First-principles data

Task: estimate the DFT-PBEsol result for a random distribution of P on the Co sublattice of cobalt (space group P63/mmc) (6.2 per 100 lattice sites, begun with parallel moments).
Answer: mean absolute local magnetic moment 1.36 Bohr magnetons and largest local magnetic moment magnitude 1.60 Bohr magnetons